Computed values

an O interstitial near the HfO2/GaN(0001) interface (0.3 Å into the GaN from interface 1, the Ga face, (0001), of GaN against HfO2, bonded to 1 Ga + 1 N at charge 0, bonded to 1 Ga + 2 Hf at charge -2) was studied in HISS (remark: one site in one model; shallow levels aren't counted; the defect moves or rebonds away from this site; its depth differs with its charge), where its thermodynamically stable charge state for EF at the GaN valence band maximum equals 0.00 e and its stable charge state for the Fermi level at the GaN conduction band minimum equals -2 e.

Within r²SCAN, a near-interface Si dangling bond (three N neighbours) with an extra O, Si3N4 on polar-face GaN (1.0 Å into the amorphous Si3N4 from interface 2, the N face, (000-1), of GaN against Si3N4) (remark: one site in one model; shallow levels aren't counted; a lower structure may be missing; the passivant also bonds to other atoms; its rebonding leaves an atom further out short of a bond) is found to have a thermodynamically stable charge state for EF at the GaN valence band maximum of 1 e and a stable charge state for the Fermi level at the GaN conduction band minimum of -1 e.

near-interface O vacancy in Al2SiO5/GaN(0001) (4.0 Å into the amorphous Al2SiO5 from interface 1, the Ga face, (0001), of GaN against Al2SiO5, at a site bonded to 2 Al + 1 Si) was studied in HSE06 (remark: one site in one model; shallow levels aren't counted; a nearby site is lower; a lower state of another sort isn't counted; includes a wider rearrangement of the stack; a lower structure may be missing), where its thermodynamically stable charge state for EF at the GaN valence band maximum equals 2 e and its stable charge state for the Fermi level at the GaN conduction band minimum equals 0.00 e.

Within HISS, Zn_Ga near the Al2O3/GaN(0001) interface (3.4 Å into the GaN from interface 1, the Ga face, (0001), of GaN against Al2O3) (remark: one site in one model; shallow levels aren't counted) is found to have a thermodynamically stable charge state for EF at the GaN valence band maximum of 0.00 e and a stable charge state for the Fermi level at the GaN conduction band minimum of -1 e.

an N vacancy near the interface of pseudomorphic Al0.5Ga0.5N on GaN(0001) (6.0 Å into the Al0.5Ga0.5N from interface 1, the Ga face, (0001), of GaN against Al0.5Ga0.5N, at a site bonded to 2 Al + 2 Ga) was studied in HSE06 (remark: one site in one model; shallow levels aren't counted), where its thermodynamically stable charge state for EF at the GaN valence band maximum equals 3 e and its stable charge state for the Fermi level at the GaN conduction band minimum equals 1 e.

the V_O + 2H defect close to the interface of SiO2 on the polar faces of GaN (1.4 Å into the amorphous SiO2 from interface 2, the N face, (000-1), of GaN against SiO2) was studied in TASK (remark: one site in one model; shallow levels aren't counted; the passivant doesn't stay bonded at the defect; a nearby site is lower; a lower state of another sort isn't counted; includes a wider rearrangement of the stack), where its thermodynamically stable charge state for EF at the GaN valence band maximum equals 4 e and its stable charge state for the Fermi level at the GaN conduction band minimum equals 0.00 e.